Formula, Case, Functional, Remark, Mixing energy relative to isostructural InTe and InS sheets [meV atom⁻¹]
In6TeS5, 2D sheet, hybrid DFT (HSE06), doubtful: it includes the strain energy of another functional's geometry, 8.252
In2TeS, 2D sheet, CHGNet 0.3.0 (machine-learned potential), doubtful: the cell and its end members may not have kept one structure, 9.704
In6Te5S, sheet, DFT (PBEsol), doubtful: the cell and its end members may not have kept one structure, 7.845